Calculations on Zr-alloyed SrTiO3 perovskite with 1 Zr on the Ti sublattice per 4 formula units ((001) film coherently strained to SrVO3, space group P4) with r2SCAN+rVV10 (remark: not checked against measurements; for one orientation of the dopants) yield an effective coordination number of Zr of 5.9, a maximum Zr displacement from the ideal position of 0.05 Å, an average bond length at the Ti sites of 1.922 Å, a length of the shortest bond to any titanium atom of 1.840 Å, an effective coordination number of Ti of 5.6 and a maximum Ti displacement from the ideal position of 0.19 Å.